Computed values

Calculations on the (101) surface of CaCo2As2 (I4/mmm) (7.5 Å film) with LDA yield a work function of 4.70 eV.
Calculations on the VWCN (11-20) surface (R3m) (4.5 Å film) with PBE yield a work function of 4.58 eV.